CHGNet 0.3.0 (machine-learned potential) gives monoclinic B4AlSbAs4 (Cm) (+1.5% shear strain between [010] and [001]) a strain energy of 0.499 meV atom⁻¹ and a τ of 0.629 GPa.

PBE gives cubic intermetallic LiRuCd2 (Fm-3m) a Poisson's ratio (Voigt–Reuss–Hill average) of 0.337.

MACE-MPA-0 (machine-learned potential) gives tetragonal Bi2O2Se (I4/mmm) (at 3 GPa) (remark: without LO-TO splitting) a highest optical phonon frequency at Γ of 430 cm⁻¹.

PET-MAD-S 1.6 (machine-learned potential) predicts that orthorhombic ordered GaP0.5As0.5 (Pmn21) has an average volume per atom of 21.5 A^3/atom.

HSE06@PBE gives tetragonal YOCl a calculated energy band gap of 6.71 eV.

PBE predicts that monoclinic ZrTi5N4O6 (Cm) (+0.5% biaxial strain in the (001) plane) has an a of 10.07 Å, a b lattice parameter of 3.906 Å, a c lattice constant of 9.951 Å, a ρ of 4.094 g cm⁻³, an average nearest-neighbour interatomic distance of 1.978 Å and a shortest bond length from Zr to its first coordination sphere of 2.018 Å.

PBE0@PBE predicts that monoclinic indium gallium aluminum oxide InGaAl2O6 (Cm) (-1.5% biaxial strain in the (010) plane) has a calculated direct band gap of 5.440 eV.

PBE+D3 predicts that orthorhombic PbHgSSe (Pmm2) (at 1.5 GPa) (remark: doubtful) has an electronic density of states near the Fermi level (within about 0.2 eV) of 0.220 states/eV per atom and a mean magnitude of the group velocity on the Fermi surface of 7.063 10⁵ m/s.

LDA gives hexagonal manganese iron germanide MnFeGe2 (P6/mmm) (-0.5% biaxial strain in the (0001) plane) an electronic density of states near the Fermi level (within about 0.4 eV) of 0.935 states/eV per atom, a spin polarization around the Fermi energy of -10.90 %, a maximum local spin moment of 1.318 μB, a strain energy of 0.828 meV atom⁻¹ and a ⟨σ_∥⟩ (tension positive) of -2.044 GPa.

PBEsol predicts that cubic lanthanum palladium arsenide La3Pd3As4 (I-43d) has a ΔE_f of -1.02 eV per atom.

mBJ gives tetragonal aluminum niobium oxide AlNbO4 (P-4m2) (at 4 GPa) (remark: doubtful) a harmonic mean of the directional hole effective masses of 1.198 mₑ.

LDA gives orthorhombic GaAl3Sb2As2 (Amm2) a calculated direct band gap of 0.331 eV.

PBEsol gives trigonal ordered Ga0.75Al0.25As (P3m1) an a of 4.011 Å, a c lattice constant of 13.20 Å, a ρ of 4.836 g cm⁻³, an average nearest-neighbour interatomic distance of 2.460 Å, a shortest bond length from Al to its first coordination sphere of 2.456 Å and a longest center-to-vertex distance in the Al coordination polyhedron of 2.470 Å.

PBEsol predicts that monoclinic tantalum aluminum arsenide TaAlAs (C2) has a ΔE_f of -0.30 eV per atom.

r²SCAN gives NaCl-type SrTe (+0.8% biaxial strain in the (001) plane) a lowest optical-branch frequency at the BZ center (negative for an imaginary mode) of 110.2 cm⁻¹.

PBE+D3(BJ) gives trigonal WMoS2Se2 (P3m1) a ΔE_f of -0.79 eV per atom.